First-principles data

r2SCAN on HSE06 geometries run on α-Al₂O₃, Ca_Al-Cuᵢ associate, charge -1, spin 1/2, about C3 symmetry, nucleus: O with 4 Al at 1.83 to 2.02 Å, 4.82 Å from the atom with the most spin, mean of 3 alike (remark: this charge is never the stable one; in a test radical the isotropic part was over 25% off the all-electron value) finished: ¹⁷O Fermi contact term = -7.28 MHz, ¹⁷O dipolar hyperfine coupling T (A∥ = a_iso + 2T) = -0.29 MHz
DFT-HSE06 run on monoclinic HfO₂ (P2₁/c), Nb_Hf-S_O associate, charge -1, spin 1, on the O site with 3 Hf at a mean 2.08 Å, about C1 symmetry, nucleus: O with 3 Hf at 2.12 to 2.23 Å and 1 Nb at 2.24 Å, 2.24 Å from the atom with the most spin finished: ¹⁷O Fermi contact term = 1.38 MHz, ¹⁷O dipolar hyperfine coupling T (A∥ = a_iso + 2T) = 1.62 MHz, ¹⁷O nuclear quadrupole coupling e²Qq/h = -1.48 MHz, η = 0.17, net unpaired spin inside the atomic Voronoi polyhedron = 0.056 electrons, net p-electron spin within the atom's projector augmented-wave sphere = 0.010 electrons
DD-PBE0 on HSE06 geometries run on monoclinic ZrO2 (P21/c), Ti on Zr's site next to a vacancy of O, charge -1, spin 1/2, on the O site with 3 Zr at a mean 2.09 Å, about C1 symmetry, nucleus: O with 3 Zr at 2.12 to 2.20 Å and 1 Ti at 2.40 Å, 2.4 Å from the atom with the most spin finished: ¹⁷O Fermi contact term = -6.04 MHz, ¹⁷O dipolar hyperfine coupling T (A∥ = a_iso + 2T) = -0.65 MHz, ¹⁷O nuclear quadrupole coupling e²Qq/h = -0.83 MHz, net unpaired spin inside the atomic Voronoi polyhedron = 0.010 electrons
PBEsol on HSE06 geometries run on alpha-quartz SiO2 (P3221), Al on Si's site next to S on O's site, charge +2, spin 1/2, about C1 symmetry, nucleus: O with 1 S at 1.58 Å and 1 Si at 1.74 Å, 1.58 Å from the atom with the most spin finished: ¹⁷O Fermi contact term = -9.61 MHz, ¹⁷O dipolar hyperfine coupling T (A∥ = a_iso + 2T) = -30.1 MHz, ¹⁷O nuclear quadrupole coupling e²Qq/h = -9.18 MHz, net unpaired spin inside the atomic Voronoi polyhedron = 0.173 electrons
DD-PBE0 on HSE06 geometries run on HfO₄Zr (Pc), Co_Hf, polar orthorhombic phase, Hf and Zr in alternate (001) planes, charge -1, spin 2, about C1 symmetry, nucleus: O with 2 Zr at 2.09 to 2.22 Å, 1 Co at 2.22 Å and 1 Hf at 2.23 Å, 2.22 Å from the atom with the most spin finished: ¹⁷O Fermi contact term = -9.51 MHz, ¹⁷O dipolar hyperfine coupling T (A∥ = a_iso + 2T) = -3.68 MHz, ¹⁷O nuclear quadrupole coupling e²Qq/h = -1.78 MHz, net unpaired spin inside the atomic Voronoi polyhedron = 0.081 electrons
PBEsol on HSE06 geometries run on beta-Ga₂O₃, C_O-Ge_Ga associate, charge 0, spin 1/2, on the Ga site with 4 O at a mean 1.84 Å and the O site with 3 Ga at a mean 1.87 Å, about C1 symmetry, nucleus: O with 1 Ge at 1.81 Å and 3 Ga at 2.03 to 2.22 Å, 2.96 Å from the atom with the most spin finished: ¹⁷O Fermi contact term = -6.72 MHz, ¹⁷O dipolar hyperfine coupling T (A∥ = a_iso + 2T) = -1.99 MHz, ¹⁷O nuclear quadrupole coupling e²Qq/h = -4.22 MHz, net unpaired spin inside the atomic Voronoi polyhedron = 0.011 electrons